{"formula": "amorphous In-Ga oxide (In:Ga = 2:1)", "case": "O atom (bonded to 3 In and 1 Ga; 3.69 Å from the defect) at an O vacancy holding one H (charge -1; as H on metal; the missing O was bonded to 1 In and 2 Ga; nearest metals In at 1.5 Å, Ga at 2.1 Å, Ga at 2.1 Å, In at 3.2 Å and Ga at 3.4 Å)", "xc": "HSE06 on r²SCAN geometries", "remark": "such values missed their lab check; a learned potential made the glass; the structure isn't a minimum in HSE06; it may ionize in a larger cell; metals trap two of the electrons, and in HSE06 such forms are almost never as stable as charge +1", "¹⁷O C_Q [MHz]": 2.85}
{"formula": "α-Al₂O₃", "case": "point defect Ta_Al, neutral defect with 2 unpaired electrons, concentration 1 × 10²⁰ cm⁻³", "xc": "r²SCAN + T-matrix and Boltzmann transport", "remark": "this method missed its lab check; leaves out scattering by the defect's spin or reorientation", "mean phonon-defect scattering rate τ⁻¹ at 2 THz from the force-constant perturbation VK alone [ns⁻¹]": 2.9, "mean phonon-defect scattering rate τ⁻¹ at 3 THz from the force-constant perturbation VK alone [ns⁻¹]": 19, "mean phonon-defect scattering rate τ⁻¹ at 4 THz from the force-constant perturbation VK alone [ns⁻¹]": 74, "mean phonon-defect scattering rate τ⁻¹ at 6 THz from the force-constant perturbation VK alone [ns⁻¹]": 180, "mean phonon-defect scattering rate τ⁻¹ at 8 THz from the force-constant perturbation VK alone [ns⁻¹]": 120, "mean phonon-defect scattering rate τ⁻¹ at 12 THz from the force-constant perturbation VK alone [ns⁻¹]": 140}
{"formula": "amorphous In-Ga-Zn oxide (In:Ga:Zn = 5:1:6)", "case": "Ga atom (neighbours O at 1.79, 1.84 and 1.89 Å; nearest metal Zn at 2.78 Å; 1.64 Å from the defect) with the most spin in its sphere at an O vacancy holding one H (charge 0; as H on metal; the missing O was bonded to 1 In, 1 Ga and 2 Zn; nearest metals Ga at 1.6 Å, In at 2.0 Å, Zn at 2.6 Å, Zn at 2.7 Å and Zn at 2.7 Å)", "xc": "r2SCAN", "remark": "not checked against measurements; a learned potential made the glass; it may ionize in a larger cell; this method's Ga and In couplings were 30 to 70% too small in two measured radicals; the isotropic part lacks core polarization; this form is never the stable one in HSE06", "Fermi contact term of the ⁶⁹Ga nucleus [MHz]": 1131, "smallest-magnitude principal value of the ⁶⁹Ga hyperfine tensor [MHz]": 1078, "gallium-69 principal hyperfine parameter A of intermediate magnitude [MHz]": 1080, "largest-magnitude principal component of the gallium-69 hyperfine interaction [MHz]": 1236}
{"formula": "wurtzite AlN", "sg": "P63mc", "case": "Ca on Al's site next to Zn on Al's site, charge -1, spin 1/2, about Cs symmetry, nucleus: Zn with 4 N at 1.99 to 2.03 Å, part of the defect, 2.03 Å from the atom with the most spin", "xc": "PBEsol on HSE06 geometries", "remark": "the isotropic part lacks core polarization", "isotropic part of the zinc-67 hyperfine coupling [MHz]": -16.4, "b(⁶⁷Zn) (hyperfine convention A∥ = a + 2b) [MHz]": 3.58}
{"formula": "the aqueous equilibrium [Ru(C3H4N2)(H2O)5]²⁺ + C3H4N2 ⇌ [Ru(C3H4N2)2(H2O)4]²⁺ + H2O", "case": "ligand, in any protonation state: imidazole", "xc": "ωB97M-V/SMD//B3LYP-D4 with no outer waters", "remark": "this method missed its lab check; the method's mean absolute error on like measurements is 9.3 log units", "log₁₀ K_bind (25 °C)": 9.0, "ΔrG⦵(25 °C) [kJ/mol]": -51.6}
{"formula": "GaN", "case": "B_Ga–Ca_Ga complex, M_tot = 2 μ_B at q = +1, M_tot = 1 μ_B at q = 0", "xc": "HSE06", "remark": "the same atoms are lower as another defect", "ε(+/0) − Ev [eV]": 0.05, "Ec − ε(+/0) [eV]": 3.16}
{"formula": "amorphous 3:1:1 indium-gallium-zinc oxide", "case": "O atom (bonded to 2 In and 2 Ga at 1.85 to 2.28 Å), quenched sample no. 5, free of defects", "xc": "r²SCAN with semicore states", "remark": "such values missed their lab check; a learned potential made the glass", "¹⁷O C_Q [MHz]": 2.31}
{"formula": "W-for-Al substitution at the Σ5 (310)[001] STGB of θ-CuAl₂", "case": "Γ = 1/0.91 atoms/nm²", "xc": "r2SCAN", "remark": "not checked against measurements", "Rice-Wang embrittlement energy per solute atom, signed negative for embrittlers and positive for cohesion enhancers, solute not redistributed after cleavage [eV]": 1.08, "Δ(2γ_int), solute left at its as-cleaved site [J m⁻²]": 0.19, "free-surface segregation energy ΔE_seg^FS in CuAl₂, relative to the solute on a substitutional bulk site, with the solute where cleavage leaves it (negative = segregation favored) [eV]": 0.53}
{"formula": "indium gallium oxide (amorphous, 1 In per 5 Ga)", "case": "O atom (bonded to 1 In and 3 Ga; 3.78 Å from the defect) at interstitial H (charge +1; as a hydroxyl; nearest metals Ga at 2.4 Å, Ga at 2.5 Å, Ga at 2.7 Å, Ga at 2.7 Å and In at 3.5 Å)", "xc": "r2SCAN", "remark": "such values missed their lab check; a learned potential made the glass; includes a lasting rearrangement of the glass", "¹⁷O C_Q [MHz]": 2.61, "electric-field-gradient (EFG) asymmetry η": 0.56}
{"formula": "cubic Sc2O3", "sg": "Ia-3", "case": "Co on Sc's site, on the 8a site with 6 O neighbours at a mean 2.12 Å, with the pure elements as reservoirs", "xc": "r²SCAN with HSE06 band edges", "remark": "not checked against measurements", "formation energy with the Fermi level at midgap [eV]": 6.90, "lowest-formation-energy charge state at midgap [e]": -1}
{"formula": "bare hexagonal La2O3(0001)", "case": "ordered monolayer of the phosphonic acid C18H39O3P (R-PO(OH)2 → RPO3H* + H*, R = octadecyl, H* on a surface anion), 3.74 molecules per nm², 2 per cell", "xc": "BEEF-vdW on rev-vdW-DF2 geometries", "remark": "this kind of calculation missed its lab check; such changes were mostly too negative; protons moved, so the layer isn't quite the equation's product; includes a rearrangement of the surface", "work function change upon coating (vacuum level shift, no band bending) [eV]": 0.35}
{"formula": "HfZrO₄", "sg": "Cmmm", "case": "point defect Agᵢ", "xc": "r2SCAN", "QTAIM charge of the Ag atom with the defect in the +3 charge state [e]": 1.08, "QTAIM charge of the Ag atom with the defect in the +2 charge state [e]": 0.83, "QTAIM charge of the Ag atom with the defect in the +1 charge state [e]": 0.51, "QTAIM charge of the Ag atom with the defect in the -1 charge state [e]": -0.23}
{"formula": "bilayer of a-HfO₂ on top of a-InGaZn₄O₇", "case": "O atom (bonded to 1 H at 0.96 Å, 2 Zn at 2.10 to 2.14 Å and 1 In at 2.28 Å; bonded to the added H; 2.5 Å into the amorphous InGaZn4O7 from the interface) at an O vacancy with added 2 H (charge +4; 1.0 Å into the amorphous InGaZn4O7 from the interface) in a stack", "xc": "HSE06", "remark": "one small model of the interface; includes a wider rearrangement of the stack; the passivant doesn't stay bonded at the defect", "q_IAO(O) in the ground state [e]": -0.95}
{"formula": "HfSiO4", "sg": "I41/amd", "case": "Cd on Hf's site", "xc": "r2SCAN", "QTAIM charge of the Cd atom with the defect in the 0 charge state [e]": 1.44, "QTAIM charge of the Cd atom with the defect in the -2 charge state [e]": 1.45}
{"formula": "hydrogen-terminated germanium (110) with one Ge-H bond per top-layer atom", "case": "etch step (*Ge)(*GeH)2Ge(OH) + H2O(g) + NH3(g) → (*GeH)2Ge(OH)2 + *GeH + NH3(g) (H2O breaking the Ge-Ge back bond, with NH3 as the proton's relay), supercell cross-section 1.36 nm²", "xc": "HSE06-D3(BJ)//r²SCAN+rVV10", "remark": "its k-points omit Γ, so the gap may be too wide", "theoretical pre-reaction bandgap of the thin slab with surface states [eV]": 2.47, "E_HOMO (slab, before reaction, vs. vacuum) [eV]": -5.30, "vacuum-referenced lowest unoccupied eigenvalue of the slab prior to the step [eV]": -2.83, "theoretical Eg (thin slab with surface states, after the step, any gaseous product desorbed) [eV]": 2.49, "slab HOMO energy vs. vacuum after reaction, with any gas-phase product removed [eV]": -5.25, "vacuum-aligned lowest unoccupied level of the product slab, free of gaseous products [eV]": -2.76}
{"formula": "Si-O bond rupture in Si(OH)₂F-OH by HF accompanied by H₃PO₄ in aqueous solution", "case": "associative route in 1 M pre-associated etchant with 3 extra explicit solvent waters", "xc": "ωB97M-V/SMD//B3LYP-D4", "remark": "this method missed its lab check; in ωB97M-V/SMD it lies below a neighboring minimum, so is no barrier from that side", "TS2 free energy referenced to the free reactants (H-transfer step, T = 25 °C) [kJ/mol]": 24.1}